Formula & Space group & Functional & Result \\
\hline
Au5 Zr1 & P$\bar{6}$2m, No. 189 & r2SCAN & computed band gap including spin-orbit coupling 0.00 eV \\
ordered BaMg$_{1.5}$Cd$_{0.5}$ & P6$_{3}$/mmc, No. 194 & r2SCAN & unscreened plasma frequency 2.86 eV; r.m.s. Fermi speed 3.52 ×10⁵ m/s; bulk resistivity × electron mean free path 23.8 ×10⁻¹⁶ Ω m²; ω$_{p}$,min 2.16 eV; maximum plasma energy ħω_p 3.16 eV; resistivity × MFP along the best axis 19.8 ×10⁻¹⁶ Ω m² \\
Br2 Ge1 Hg1 & R3m, No. 160 & r2SCAN+rVV10 & electron DOS effective mass 0.36 m₀; 300 K effective density of conduction-band states N$_{C}$ 5.4e+18 cm^-3; E$_{CB2}$ − E$_{CB1}$ 1.08 eV; hole effective mass m$_{p}$* 0.80 m₀; hole density-of-states effective mass 3.1 m₀; effective valence band density of states (300 K) 1.4e+20 cm^-3 \\
Co2 Mo1 Nb3 & Fmm2, No. 42 & r2SCAN & average Bader volume of Nb 15.0 Å³; average Bader volume of Mo 17.4 Å³; average Bader volume of Co 13.7 Å³ \\